Pd12PtSb3 (space group P4/mmm) by r2SCAN → bare conduction-electron plasma energy Ep 2.44 eV, lowest bare plasma energy over all polarisations 2.14 eV, localised surface plasmon Q factor (−ε1/ε2) for 633 nm light 0.17, solar absorptance αs (opaque) 33 %, visible light transmittance of a 10 nm film 17 %, width of the photon-energy range with hyperbolic dispersion 0.00 eV
SrSnS3 (space group Pnma) by r2SCAN → VB1–VB2 splitting 0.00 eV
Cs2TlWF6 (space group Fm-3m) by r2SCAN+U → volume 21.0 Å³ per atom
BaAgBiS3 (space group P21/m) by r2SCAN+rVV10 → electron effective mass m* 0.42 m0
Cs2HgSiTe4 (space group I-42m) by r2SCAN + SOC → hole-band spin splitting 0.00 meV, spin-splitting energy ΔE (CB) 0.00 meV, conduction-band spin-splitting coefficient α 0.10 eV Å
Li4MgPt2In (space group P-4m2) by r2SCAN → DOS at the Fermi level (SOC included) 0.30 per eV per atom
Y6Ni2Al (space group Immm) by r2SCAN → net magnetization 0.00 μB/atom
MnZr4Se8 (space group C2/m) by r2SCAN → average Bader charge of Mn 1.10 e, average Bader charge of Zr 1.92 e, average Bader charge of Se -1.10 e